Computed values

Calculations on an O vacancy decorated with H and F near the interface of amorphous SiO2 on amorphous InGaZnO4 (1.2 Å into the amorphous InGaZnO4 from interface 2) with HISS (remark: one site in one model; a metastable level in HSE06; the same calculation in HSE06 missed its lab check) yield a trap energy E_T − E_V for the +1/0 transition, with respect to the a-InGaZnO4 valence band of 2.37 eV.